Within r2SCAN+rVV10, KTcAs (No. 129) is found to have a density of 5.05 g/cm³, an energy above competing phases of 93 meV/atom, a cohesive energy of 3.85 eV/atom and a states at Fermi level of 0.32 per eV per atom. Li2CuF6 (P42/mnm) was studied in r2SCAN meta-GGA, where its density equals 3.47 g/cm³, its energy above competing phases equals 31 meV/atom and its cohesive energy equals 3.52 eV/atom. AuF6Y (P4/ncc) was studied in r2SCAN+rVV10, where its density equals 6.33 g/cm³, its energy above competing phases equals 13 meV/atom and its cohesive energy equals 4.53 eV/atom. Within r2SCAN+rVV10, Ti<sub>2</sub>WO<sub>7</sub> (No. 1) is found to have a density of 5.25 g/cm³, an energy above competing phases of 43 meV/atom, a cohesive energy of 6.74 eV/atom and a states at Fermi level of 0.03 per eV per atom. Within r2SCAN meta-GGA, La<sub>5</sub>Mn<sub>3</sub>N<sub>8</sub> (No. 63) is found to have a density of 6.66 g/cm³, an energy above competing phases of 7 meV/atom and a cohesive energy of 5.46 eV/atom. NiMnTe<sub>3</sub> (No. 166) was studied in r2SCAN+rVV10, where its density equals 6.95 g/cm³, its energy above competing phases equals 28 meV/atom, its cohesive energy equals 3.52 eV/atom and its states at Fermi level equals 0.36 per eV per atom. Within r2SCAN+rVV10, PtWCl<sub>6</sub> (No. 147) is found to have a density of 5.38 g/cm³, an energy above competing phases of 79 meV/atom, a cohesive energy of 3.70 eV/atom and a states at Fermi level of 0.23 per eV per atom. Within r2SCAN+U+rVV10, NiW2O7 (P1) is found to have a density of 8.01 g/cm³ and an energy above competing phases of 182 meV/atom. Within r2SCAN+rVV10, MgIrAs2Se6 (P21) is found to have a density of 5.99 g/cm³ and an energy above competing phases of 67 meV/atom. Within r2SCAN+rVV10, KNaHgGe (No. 11) is found to have a density of 4.82 g/cm³, an energy above competing phases of 70 meV/atom, a cohesive energy of 1.91 eV/atom and a states at Fermi level of 0.05 per eV per atom. Within r2SCAN meta-GGA, BaPdSc<sub>2</sub>O<sub>6</sub> (No. 14) is found to have a density of 5.19 g/cm³, an energy above competing phases of 72 meV/atom and a cohesive energy of 5.81 eV/atom. Zr<sub>2</sub>SnO<sub>6</sub> (No. 14) was studied in r2SCAN+rVV10, where its density equals 6.19 g/cm³, its energy above competing phases equals 30 meV/atom and its cohesive energy equals 6.77 eV/atom. Ni2N (P4/mmm) was studied in r2SCAN meta-GGA, where its density equals 7.79 g/cm³, its energy above competing phases equals 95 meV/atom, its cohesive energy equals 4.61 eV/atom and its states at Fermi level equals 0.66 per eV per atom. Pt<sub>3</sub>Se<sub>2</sub> (No. 189) was studied in r2SCAN+rVV10, where its density equals 13.17 g/cm³, its energy above competing phases equals 265 meV/atom, its cohesive energy equals 4.82 eV/atom and its states at Fermi level equals 0.44 per eV per atom. Within r2SCAN meta-GGA, TiTa<sub>2</sub>Fe<sub>4</sub>IrSn<sub>3</sub> (No. 119) is found to have a density of 11.12 g/cm³, a cohesive energy of 5.25 eV/atom and a states at Fermi level of 0.328 per eV per atom. Nb<sub>5</sub>Ru<sub>4</sub>B (No. 11) was studied in r2SCAN meta-GGA, where its density equals 9.80 g/cm³, its energy above competing phases equals 38 meV/atom, its cohesive energy equals 6.73 eV/atom and its states at Fermi level equals 0.64 per eV per atom. PrZn3MnN4 (I4/m) was studied in r2SCAN meta-GGA, where its density equals 6.69 g/cm³, its energy above competing phases equals 50 meV/atom and its states at Fermi level equals 0.19 per eV per atom. Within r2SCAN+rVV10, PoBr<sub>3</sub> (No. 2) is found to have a density of 5.34 g/cm³ and a cohesive energy of 2.18 eV/atom. Within r2SCAN+rVV10, NaMgAlIrO<sub>6</sub> (No. 146) is found to have a density of 5.75 g/cm³, an energy above competing phases of 54 meV/atom and a cohesive energy of 5.16 eV/atom. Within r2SCAN+U, CrVO3 (P1) is found to have a density of 5.04 g/cm³ and an energy above competing phases of 9 meV/atom. Within r2SCAN meta-GGA, PmScSiO<sub>5</sub> (No. 2) is found to have a density of 4.94 g/cm³ and an energy above competing phases of 23 meV/atom. Within r2SCAN+U, Cu9Mg8Fe3Sb4O27 (Cm) is found to have a density of 5.15 g/cm³ and an energy above competing phases of 30 meV/atom. Within r2SCAN+rVV10, Co<sub>2</sub>RhSb<sub>3</sub> (No. 71) is found to have a density of 9.29 g/cm³, an energy above competing phases of 269 meV/atom, a cohesive energy of 4.05 eV/atom and a states at Fermi level of 0.49 per eV per atom. Within r2SCAN+rVV10, SnWSe<sub>5</sub> (No. 143) is found to have a density of 6.86 g/cm³, an energy above competing phases of 92 meV/atom and a cohesive energy of 3.99 eV/atom.